hexagonal lanthana, substitutional vanadium on the La site, μ$_{tot}$(q = 0) = 2 μB, μ$_{tot}$(q = -1) = 3 μB | HSE06 (remark: one vibration describes it poorly; the host also self-traps holes; such barriers missed their lab check, and real ones can be far lower) | classical barrier for hole capture at charge state -1 (configuration-coordinate diagram) 2.00 eV
rutile (titanium dioxide), substitutional Hg on the Ti site, μ$_{tot}$(q = +2) = 0 μB, μ$_{tot}$(q = +1) = 1 μB | HSE06 (remark: one charge is never the lowest (negative U); depends on the cell's size; such barriers missed their lab check, and real ones can be far lower) | classical barrier for electron capture at charge state +2 (configuration-coordinate diagram) 0.46 eV | Marcus barrier for electron capture in charge state +2 0.56 eV
gallium arsenide (GaAs), substitutional F on the As site, μ$_{tot}$(q = +1) = 1 μB, μ$_{tot}$(q = 0) = 0 μB | DD-r2SCAN (remark: one charge is never the lowest (negative U); it has rearranged away from the named sites; one vibration describes it poorly; such barriers missed their lab check, and real ones can be far lower) | classical barrier for electron capture at charge state +1 (configuration-coordinate diagram) 0.06 eV | classical barrier for hole capture at charge state 0 (configuration-coordinate diagram) 0.11 eV
4H-SiC (P63mc), Sc on Si's site next to Sc on Si's site, on the quasi-cubic site of Si and the quasi-cubic site of Si, net spin 1 μB at charge -1 and 0 μB at charge -2 | HISS (remark: the pair isn't bound at some charges; from an extrapolated curve; such barriers missed their lab check, and real ones can be far lower) | classical barrier for hole capture at charge state -2 (configuration-coordinate diagram) 0.53 eV
aluminum nitride (AlN), complex of the H interstitial and substitutional B on the Al site, N↑ − N↓ equivalent to 1 μB at q = 0 and 0 μB at q = -1, higher-lying local minimum at q = 0 | DD-r2SCAN (remark: one charge is never the lowest (negative U); from an extrapolated curve; such barriers missed their lab check, and real ones can be far lower) | classical barrier for hole capture at charge state -1 (configuration-coordinate diagram) 0.82 eV
quartz (silica) (P3$_{2}$21), substitutional Tc on the Si site, μ$_{tot}$(q = -1) = 4 μB, μ$_{tot}$(q = -2) = 3 μB | DD-r2SCAN (remark: such barriers missed their lab check, and real ones can be far lower) | classical barrier for electron capture at charge state -1 (configuration-coordinate diagram) 0.04 eV | Marcus barrier for electron capture in charge state -1 0.05 eV
β-gallium(III) oxide (C2/m), complex of a vacant O site and substitutional Sn on the Ga site, Ga site of CN 6 (mean Ga–O 2.00 Å) plus O site of CN 4 (mean O–Ga 2.01 Å), net spin 1 μB at charge +2, 0 μB at charge +1, metastable at charges +2 and +1 | DD-r2SCAN (remark: one charge is never the lowest (negative U); the pair isn't bound at some charges; the host also self-traps holes; such barriers missed their lab check, and real ones can be far lower) | classical barrier for hole capture at charge state +1 (configuration-coordinate diagram) 0.76 eV | activation barrier for capture of a hole at charge +1, Marcus model 0.73 eV
IGZO (InGaZnO$_{4}$) (P2/m), complex of substitutional W on the In site and substitutional F on the O site, ordered cation sublattice, In site [6 O, avg. 2.19 Å] and O site [1 Ga + 3 In, avg. 2.15 Å], net moment 1 μB (charge +3) and 2 μB (charge +2) | HSE06 (remark: the pair isn't bound at some charges; such barriers missed their lab check, and real ones can be far lower) | classical barrier for hole capture at charge state +2 (configuration-coordinate diagram) 0.92 eV
CuAu-I ordered In$_{0.5}$Ga$_{0.5}$As (P$\bar{4}$m2), substitutional Au on the Ga site, μ$_{tot}$(q = 0) = 0 μB, μ$_{tot}$(q = -1) = 1 μB | r2SCAN (remark: the spin is unsure; from an extrapolated curve; such barriers missed their lab check, and real ones can be far lower) | classical barrier for hole capture at charge state -1 (configuration-coordinate diagram) 0.12 eV
ordered Hf$_{0.5}$Zr$_{0.5}$O$_{2}$ (Pc), complex of a vacant O site and substitutional Si on the Hf site, O site, 2 Hf + 1 Zr neighbours at a mean 2.11 Å, net moment 0 μB at charge +2 and 1 μB at charge +1 | r2SCAN (remark: one charge is never the lowest (negative U); the host also self-traps holes; such barriers missed their lab check, and real ones can be far lower) | classical barrier for hole capture at charge state +1 (configuration-coordinate diagram) 1.24 eV
zinc oxide (ZnO), complex of a vacant Zn site and substitutional N on the O site, N↑ − N↓ equivalent to 0 μB at q = +3 and 1 μB at q = +2, higher-lying local minimum at q = +2 | HSE06 (remark: it has rearranged away from the named sites; the same atoms are lower as another defect; one charge is never the lowest (negative U); from an extrapolated curve; such barriers missed their lab check, and real ones can be far lower) | classical barrier for electron capture at charge state +3 (configuration-coordinate diagram) 0.01 eV | Marcus barrier for electron capture in charge state +3 0.01 eV | activation barrier for capture of a hole at charge +2, Marcus model 0.00 eV
monoclinic hafnia, complex of the Cu interstitial and substitutional La on the Hf site, μ$_{tot}$(q = +1) = 1 μB, μ$_{tot}$(q = 0) = 0 μB | DD-r2SCAN (remark: one vibration describes it poorly; such barriers missed their lab check, and real ones can be far lower) | classical barrier for electron capture at charge state +1 (configuration-coordinate diagram) 1.67 eV | Marcus barrier for electron capture in charge state +1 0.41 eV
alpha-aluminum oxide (R$\bar{3}$c), substitutional Si on the Al site, N↑ − N↓ equivalent to 1 μB at q = 0 and 0 μB at q = -1, higher-lying local minimum at q = 0 | HISS (remark: it has rearranged away from the named sites; one charge is never the lowest (negative U); such barriers missed their lab check, and real ones can be far lower) | classical barrier for electron capture at charge state 0 (configuration-coordinate diagram) 0.06 eV | Marcus barrier for electron capture in charge state 0 0.07 eV | activation barrier for capture of a hole at charge -1, Marcus model 2.12 eV
MgO (Fm-3m), Re on Mg's site, net spin 2 μB at charge +3 and 3 μB at charge +2 | r2SCAN (remark: the carrier changes its orbital on the way; from an extrapolated curve; such barriers missed their lab check, and real ones can be far lower) | classical barrier for hole capture at charge state +2 (configuration-coordinate diagram) 0.10 eV
monoclinic zirconium dioxide, substitutional Pd on the Zr site, μ$_{tot}$(q = 0) = 0 μB, μ$_{tot}$(q = -1) = 1 μB | DD-r2SCAN (remark: the host also self-traps holes; such barriers missed their lab check, and real ones can be far lower) | classical barrier for hole capture at charge state -1 (configuration-coordinate diagram) 0.44 eV | activation barrier for capture of a hole at charge -1, Marcus model 0.33 eV
rhombohedral LAO (R$\bar{3}$c), substitutional N on the O site, μ$_{tot}$(q = 0) = 1 μB, μ$_{tot}$(q = -1) = 0 μB | HISS (remark: from an extrapolated curve; such barriers missed their lab check, and real ones can be far lower) | classical barrier for hole capture at charge state -1 (configuration-coordinate diagram) 0.57 eV